Simulation summary

| Formula | Symmetry | Method | Largest d for like polarisations at 1064 nm [pm/V] | Powder's d at 1064 nm [pm/V] | Phase-matched d²/n³ at 1064 nm [pm²/V²] |
|---|---|---|---|---|---|
| HfTiO4 | P21212 | at 1064 nm, r²SCAN carried to HSE06's gap by Miller's rule | 2.42 | 1.77 | 0.25 |
| monoclinic Hf3ZrO8 | P2, no. 3 | at 1064 nm, r²SCAN carried to HSE06's gap by Miller's rule | 0.54 | 0.31 | 0.02 |
| triclinic Hf7ZrO16 | P1, no. 1 | at 1064 nm, r²SCAN carried to HSE06's gap by Miller's rule | 5.59 | 3.10 | 0.61 |
| tetragonal rubidium tetraperoxoniobate | I-42m, no. 121 | at 1064 nm, r²SCAN carried to HSE06's gap by Miller's rule | 0.69 | 0.50 | 0.00 |